Task: estimate the r2SCAN result for the P–O complex (PSi–ON) in beta-Si3N4 (charge 0, Cs symmetry, atom: the defect's O, with 2 Si as neighbours).
Answer: Si-O-Si angle 131 degrees

Q: What does r2SCAN give for Te on Si's site next to interstitial O in diamond cubic Si (Fd-3m) (charge +2, C1 but nearly Cs symmetry, atom: the defect's O, with 2 Si as neighbours)?
A: The Si-O-Si angle is 163 degrees.